According to r2SCAN, CdHg₃TeSe₃ in Cm has a cell volume per atom of 30.8 Å^3/atom. At the HSE06 level, MgCd₇SSe₇ in P3m1 shows a theoretical VBM–CBM gap of 1.68 eV.